First-principles data

We ran HISS on Bi2GeO5 [Cmc21] (+3% biaxial strain in the (001) plane, other dimensions held) and found that its computed band gap is 4.4 eV. In experiments on Bi2GeO5 (orthorhombic, Cmc21), the optical gap is 3.35 eV (powder, nanostructure, from absorption edge near 370 nm, nanosheet microflowers, UV-vis diffuse reflectance). We ran r2SCAN+SOC on Ga3AlPAs3 [Pmm2] and found that its computed band gap is 1.4 eV. We ran rev-vdW-DF2 on AlAs4BGaIn [Pm] and found that its computed band gap is 0.3 eV. We ran HSE12 on BGaTi3 [Cmcm] and found that its computed band gap is 0.0 eV. When Cu2Ge2YZr [P-6m2] is calculated with r2SCAN+SOC, the computed band gap is 0.0 eV. When CuIrS2 [P21/m] is calculated with r2SCAN+rVV10, the computed band gap is 1.1 eV. When PbSeSn4Te4 [I4mm] is calculated with HISS, the computed band gap is 0.4 eV. We ran HISS on Ga2PtRu [Fm-3m] and found that its computed band gap is 0.0 eV. We ran DD-RSH-CAM on AlGa2N4Sc [P3m1] (-3% equibiaxial strain in (0001)) and found that its computed band gap is 4.3 eV. When GaLiPt [P63/mmc] is calculated with DFT-r2SCAN, the computed band gap is 0.0 eV. We ran HISS on AlCaGa2Zn [I-4m2] (biaxially strained by +3% in the (001) plane, cell otherwise fixed) and found that its computed band gap is 0.0 eV. When B4N3P [Cm] is calculated with B1WC, the computed band gap is 1.8 eV. When Ag3HfNaS4 [P-43m] (under +1.12% shear between [001] and [110]) is calculated with DFT-HSE06, the computed band gap is 2.4 eV. We ran LAK on GaInPSb [P3m1] (biaxially strained by -3% in the (0001) plane, cell otherwise fixed) and found that its computed band gap is 0.0 eV. When Co2Mo [Cmcm] (pressure: 20 GPa) is calculated with DFT-PBEsol, the computed band gap is 0.0 eV. When LiScRhSb [F-43m] is calculated with DFT-HSE06, the computed band gap is 1.2 eV.